formula, space group, system, method, remark, result
Sn2Au9Ca3, C2/m, "scandium atom occupying a calcium lattice site (18-fold site), on 1 of 6 sublattice sites", r2SCAN+D3(BJ), -, density of states within about 0.4 eV of the Fermi level 0.371 states/eV per atom
Bi2GaIn6(1 0 0) surface, C2/m, 9.2-Å-thick slab, r2SCAN+D4+SOC, -, work function 4.04 eV
Al3AuRu2(1 1 0) surface, P4/mmm, 4.3-Å-thick slab, HSE, -, work function 4.69 eV
ordered ZnSnAs1.5Sb0.5, P1, -, HSE, -, calculated band gap 0.50 eV
Ni2HfSi2, P4/nmm, "neutral hafnium vacancy defect, supercell size: 40 atoms, reference: pure elements", HSE, doubtful: it includes the strain energy of another functional's geometry, formation energy 4.40 eV
Cu2Ti(1 0 0) surface, Cmcm, 3.9-Å-thick slab, GGA-PBEsol, -, calculated band gap 0.00 eV
Pd6Ca2Sb(0 0 1) surface, C2/m, 12.1-Å-thick slab, LDA, -, work function 4.83 eV
InRuBa2O6, Fm-3m, "phosphorus atom occupying an oxygen lattice site, on 1 of 18 sublattice sites", r²SCAN, not the ground state, mean distance from the doped site to its 2 nearest neighbours 2.258 Å; change in volume per atom 4.545 %
IrMn2Hf3, P4/mmm, -, vdW-DF-cx, doubtful: it includes the strain energy of another functional's geometry, formation energy -0.49 eV per atom
Al16RhCuRu6, C2/m, -, vdW-DF-C09, doubtful: it includes the strain energy of another functional's geometry, formation energy -0.56 eV per atom
Al2Mg2Se3Te2, P-3m1, -, r2SCAN+D4, -, volume 26.0 Å³ per atom
LaLi2NaP2(10-10) surface, P-3m1, 11.1-Å-thick slab, r²SCAN, -, surface energy 1.24 J/m²
ScLa3O6(0 1 0) surface, Amm2, 9.3-Å-thick slab, r2SCAN+D3(BJ), -, electron affinity 1.52 eV
SnCo, -, "(10-10)-oriented film, approx. thickness 10 Å, Si instead of the outermost Sn", vdW-DF-C09, -, work function 4.79 eV
ordered W0.5Mo0.5STe, -, "arsenic atom occupying a sulfur lattice site (next to 1 Mo and 2 W) in a sheet, on 1 of 12 sublattice sites", r²SCAN, doubtful, electron affinity 4.33 eV
MoTaN2, P2, -, optB88-vdW, -, density of states within about 0.4 eV of the Fermi level 0.399 states/eV per atom